Simulation summary

Q: What does ωB97M-V/SMD//B3LYP-D4 with no outer waters give for the aqueous conversion of [Sr(C2H7O7P2)(H2O)7]⁺ (capped square antiprismatic, singlet, ligand bound by 2 phosphoryl O, protonated at alcohol O and phosphoryl O ×3) to [Sr(C2H7O7P2)(H2O)4]⁺ (pentagonal bipyramidal, singlet, ligand bound by 1 alcohol OH and 2 phosphoryl O, protonated at coordinated alcohol O and phosphoryl O ×3) (balanced by liquid water; ligand, in any protonation state: 1-hydroxyethane-1,1-diphosphonate) (remark: not checked against measurements)?
A: The standard Gibbs energy change at 25 °C is -14.3 kJ/mol.